First-principles data

monoclinic hafnium(IV) oxide (P21/c), defect pair of hafnium-site tantalum and hafnium-site lutetium (Ta_Hf–Lu_Hf), charge +1, spin 1/2, about C1 symmetry, nucleus: Hf with 7 O at 2.03 to 2.29 Å, 2.14 Å from the atom with the most spin
functional: hybrid DFT (HSE06)
Voronoi spin population of the atom: -0.014 electrons
spin-up minus spin-down s occupation in the atom's PAW sphere: -0.001 electrons
local p-channel spin population (PAW-sphere projection): -0.001 electrons
d contribution to the site's PAW-sphere spin magnetisation: -0.014 electrons

gaseous TaCl4(hfac), name: tetrachloro(hexafluoroacetylacetonato)tantalum
functional: G0W0@ωB97X-D3(BJ)//ωB97X-D3(BJ)
remark: not checked against measurements
IE of occupied level 31, numbered from the top with degenerate levels merged: 26.5 eV
IE of occupied level 32, numbered from the top with degenerate levels merged: 33.9 eV
IE of occupied level 33, numbered from the top with degenerate levels merged: 38.9 eV

mono-F-terminated Ge(110), one F per top-layer Ge, etch step (*Ge)(*GeF)2GeF + MeOH(g) → (*Ge)(*GeF)2Ge(OCH3) + HF(g) (MeOH replacing F), 1.36 nm² cell
functional: rev-vdW-DF2//r2SCAN+rVV10
remark: r2SCAN+rVV10 missed its lab check on barriers
E(TS) − E(adsorbed state): 0.46 eV
E_TS − E_separated reactants: -0.21 eV
backward barrier from an intermediate: 0.25 eV
largest cumulative energy rise from any state to a later one on the reaction and desorption pathway: 0.60 eV

F adsorbed on clean Nb(110), coverage 13.0 nm⁻², reaction HF(g) → F(surface) + 1/2 H2(g), 0.92 nm² cell
functional: r2SCAN+rVV10
remark: this method missed its lab check
mean reaction energy between zero coverage and this coverage: -2.33 eV